Simulation summary

formula  symmetry  case  functional  remark  result
O on N's site with added H near the interface of Al2O3 on GaN(0001)  -  Ga-face GaN(0001)/Al2O3, interface no. 1, 4.1 Å on the GaN side  HISS  one site in one model; the passivant doesn't stay bonded at the defect; its depth differs with its charge; not checked against measurements  hydrogen binding energy referenced to the free atom (Fermi energy at the GaN valence-band maximum, positive if favourable) 3.91 eV; binding energy relative to an isolated H atom with the Fermi level at midgap of GaN (positive = bound) 1.89 eV
hydroxylated β-Ga2O3(010) surface with 5.8 terminal and 5.8 bridging OH groups per nm²  -  C atom (in C5H7O2; bonded to H and 2 C) of reacted acetylacetone (enol) (split into C5H7O2 (on Ga) and H (on O)), areal coverage of 0.73 per square nanometer  r2SCAN ΔSCF on r2SCAN+rVV10 geometries  its lab check passed, but had no case like this; other products may be lower  BE(C 1s) relative to E_vac of the surface prior to adsorption (single-line experimental calibration) 289.44 eV
Al(N(CH3)2)3Cl adsorbed on Al-terminated D0₂₃-ZrAl3(110)  -  -  rev-vdW-DF2  -  net charge of the adsorbed species by Bader analysis -1.17 e; work function change upon adsorption at one adsorbate per 2.45 nm² -0.25 eV; top harmonic vibrational frequency of the adsorbed species 3064 cm^-1
amorphous In-Ga mixed oxide with a molar In-to-Ga ratio of 1:5  -  O atom (bonded to 3 Ga; 3.01 Å from the defect) at interstitial H (charge -1; as a hydroxyl; nearest metals Ga at 2.6 Å, In at 2.7 Å, Ga at 2.8 Å, Ga at 2.9 Å and Ga at 3.2 Å)  HSE06 on r2SCAN geometries  such values missed their lab check; a learned potential made the glass; metals trap two of the electrons, and in HSE06 such forms are almost never as stable as charge +1; includes a lasting rearrangement of the glass  ¹⁷O QCC (C_Q) 5.95 MHz
β-silicon nitride  P6_3/m  Mg_Si–P_Si center, charge +1, spin 1, about C1 symmetry, nucleus: Si with 4 N at 1.71 to 1.74 Å, 4.57 Å from the atom with the most spin  HSE06  -  ∫(ρ↑ − ρ↓) dV over the atom's Voronoi cell -0.002 electrons; spin-up minus spin-down s occupation in the atom's PAW sphere -0.003 electrons; p-orbital spin population in the atom's PAW sphere -0.009 electrons; atomic d spin population ρd (PAW sphere) 0.005 electrons
an extra Ge atom in amorphous SiBCN with 8% H  -  charge +4, Fermi level at mid-gap, mean over cells' lowest sites  HSE06 on r2SCAN geometries  not checked against measurements; the glass is a bond-switching model; the guest binds to a flaw of the glass in some cells; charge or spin leaves the guest in some cells; the glass settled further in some cells; this method may prefer other sites  insertion energy relative to an isolated Ge atom 0.89 eV
amorphous SiO2 with 4.1 OH/nm²  -  band of the Si-O stretch of O bonded to C and Si (mixed with the symmetric Si-O stretch of O bonded to two Si; O-C stretch of CH3 bonded to O; 2 modes per cell) at the reacting site after the step O-H* + Si(nPr)(OMe)3 → O-Si(OMe)3* + C3H8, computational cell 1.5 nm² in area  rev-vdW-DF2  such values missed their lab check in r2SCAN+rVV10; one small patch, and a learned potential made the glass; the product may have lower forms  intensity-weighted average harmonic wavenumber 784 cm^-1
In-Ga-Zn oxide (amorphous, 3:1:1 metal atomic ratio)  -  In atom (with a share of the trapped electrons; neighbours O at 2.12, 2.17 and 2.33 Å; nearest metal Zn at 2.62 Å; 2.9 Å from the defect) at interstitial H (charge -1; as a hydroxyl; nearest metals Zn at 2.5 Å, Ga at 2.7 Å, In at 2.7 Å, Zn at 2.7 Å and In at 2.9 Å)  HSE06 on r2SCAN geometries  such values missed their lab check, which had only other elements; a learned potential made the glass; it may ionize in a larger cell; metals trap two of the electrons, and in HSE06 such forms are almost never as stable as charge +1  QCC C_Q for In-115 -344 MHz; η (EFG) 0.56
Al2Sc  Fd-3m  interstitial N next to a vacancy of Sc, in a hole beside the vacant site  RPBE + defect scattering theory  not checked against measurements  dilute-limit defect resistivity per at.% 46.0 μΩ cm per at.%
monoclinic hafnium oxide  -  Sn_Hf–H_i center, μ_tot(q = 0) = 1 μB, μ_tot(q = -1) = 0 μB, q = 0 in a metastable atomic configuration  r2SCAN  one charge is never the lowest (negative U); it has rearranged away from the named sites; the host also self-traps holes; such barriers missed their lab check, and real ones can be far lower  Marcus activation energy for hole capture by the defect in charge state -1 0.02 eV
NH3(ads) → NH2(ads) + H(ads) on Al/Cu-terminated η2-CuAl(001) in the b < c < a axis setting  -  -  rev-vdW-DF2  not checked against measurements  reaction energy with each species adsorbed separately -0.35 eV
the gas-phase abstraction SiH2I2 + NH2 → SiHI2 + NH3  -  -  transition-state theory with Eckart tunneling on CCSD(T)//ωB97X-D3(BJ)  this method's rates of abstraction were about tenfold off measurements; its basis overbinds saddles with such heavy atoms, so the barrier is probably too low  log10 of the high-pressure-limit rate constant (cm³ molecule⁻¹ s⁻¹) at 100 °C -14.6; log10 of the high-pressure-limit rate constant (cm³ molecule⁻¹ s⁻¹) at 200 °C -14.2; log10 of the high-pressure-limit rate constant (cm³ molecule⁻¹ s⁻¹) at 300 °C -13.9; log10 of the high-pressure-limit rate constant (cm³ molecule⁻¹ s⁻¹) at 400 °C -13.7
hydroxylated wurtzite ZnO(0001) (5.6 bridging OH/nm²)  -  surface O atom (bonded to H and Zn, and to Sn of the adsorbate; donating an H bond to O; 0.5 Å above the adsorbate-free surface's top heavy atom) beside the adsorbed product of the step O-Sn(NMe2)3* + H2O → O-Sn(NMe2)2(OH)* + HNMe2 (earlier: Sn(NMe2)4 binds at O-H and loses NMe2 as HNMe2), areal coverage of 0.92 per square nanometer  PBEsol ΔSCF on r2SCAN+rVV10 geometries  its lab check passed, but had no case like this; the slab has an unscreened polarization field; the slab's own field lowers the top's lines by roughly 0.2 eV against the substrate's; the product may have lower forms  BE(O 1s) relative to E_vac of the surface prior to adsorption (single-line experimental calibration) 534.60 eV; ΔEB(O 1s) relative to the substrate line 1.08 eV
wurtzite GaN  P63mc  Be on Ga's site next to Ca on Ga's site, charge -1, spin 1/2, about C1 symmetry, nucleus: Ga with 4 N at 1.94 to 1.96 Å, 4.46 Å from the atom with the most spin  HSE06  -  ∫(ρ↑ − ρ↓) dV over the atom's Voronoi cell 0.010 electrons; spin-up minus spin-down s occupation in the atom's PAW sphere 0.002 electrons; p-orbital spin population in the atom's PAW sphere 0.009 electrons; atomic d spin population ρd (PAW sphere) 0.002 electrons
cubic zinc selenide  -  Vac_Zn–Vac_Zn center, ground-state configuration in each charge state  HSE06  the pair may not be bound; not checked against measurements  thermodynamic transition level ε(-3/-4) relative to the valence band maximum at a hydrostatic volumetric strain of -1.5% 2.270 eV; thermodynamic transition level ε(-3/-4) relative to the valence band maximum at a hydrostatic volumetric strain of +1.5% 2.232 eV; charge transition level ε(-3/-4) relative to the VBM at -2% biaxial strain in the (001) plane, most favorable defect orientation 2.227 eV; charge transition level ε(-3/-4) relative to the VBM at +2% biaxial strain in the (001) plane, most favorable defect orientation 2.131 eV; CTL (-3/-4) from the valence band edge at -1% strain, [110] uniaxial loading, most favourable orientation 2.228 eV; CTL (-3/-4) from the valence band edge at +1% strain, [110] uniaxial loading, most favourable orientation 2.231 eV
surface reaction RuH2(PF3)4_ads → RuH(PF3)4_ads + H_ads on Ru(0001) with 5.7 × 10¹⁴ cm⁻² of preadsorbed CO  -  slab area 1.59 × 10⁻¹⁴ cm² per cell  harmonic transition-state theory on optB88-vdW//rev-vdW-DF2  the same calculation in rev-vdW-DF2 missed its lab check on clean surfaces' barriers; it may split as it lands; may be too fast, as any rise to the separated fragments isn't counted  log10 of the forward rate constant in s⁻¹ at 200 °C 11.7; log10 of the forward rate constant in s⁻¹ at 300 °C 12.0; log10 of the forward rate constant in s⁻¹ at 400 °C 12.1